DFT results

Within DFT (PBE), Sc4InN5 [I4/mmm] (+1.5% biaxial strain in the (001) plane) is found to have an a of 3.266 Å, a lattice parameter c of 22.67 Å, a theoretical density of 5.006 g/cm3, an average nearest-neighbor distance ⟨d_NN⟩ of 2.236 Å, a d_min(Sc–first shell) of 2.200 Å and a longest center-to-vertex distance in the Sc coordination polyhedron of 2.311 Å.